Simulation summary

## PbMgSe2 [R-3m]
MACE-MPA-0 (machine-learned potential) results
c44: 34.36 GPa
VRH Poisson's ratio: 0.280
aggregate compressional wave velocity V_P: 3.714 km s⁻¹
polycrystalline shear wave velocity: 2.052 km s⁻¹
Debye temperature from elastic constants: 231.4 K

## 3R-MoS2 [R3m], -0.75% biaxial strain in the (0001) plane
GFN1-xTB (tight binding) results
remark: doubtful: it relaxed to a cell whose proportions differ from the given one's by over 8%
energy difference ΔE with respect to the unstrained lattice: 1.214 meV atom⁻¹
average in-plane normal stress (+ tensile, − compressive): -1.455 GPa

## Sn2Ge2SeTe3 [Cm], -1.6% uniaxial strain along [001]
DFT (r2SCAN) results
electron effective mass: 0.23 m_0

## PdCdMg4As4 [Pm]
MACE-MPA-0 (machine-learned potential) results
heat of formation: -0.43 eV atom⁻¹

## FePt3Ni2 [Pmmm], +1.5% biaxial strain in the (001) plane, other dimensions held
DFT (PBE) results
avg. NN distance r_NN: 2.676 Å
d_min(Ni–first shell): 2.673 Å
maximum first-shell Ni–neighbour separation r_max: 2.758 Å

## ordered GaSb0.75P0.25 [P-43m]
DFT (PBEsol) results
heat of formation: -0.14 eV atom⁻¹

## ordered Si0.5Ge0.5 [Cm], +0.8% biaxial strain in the (001) plane
HSE06@PBE results
theoretical direct gap E_g,dir: 1.147 eV

## BiSb5Te6 [P3m1], +1% uniaxial strain along [11-20], other dimensions held
PBE+D3(BJ) results
avg. NN distance r_NN: 3.034 Å
d_min(Te–first shell): 3.009 Å
maximum first-shell Te–neighbour separation r_max: 3.410 Å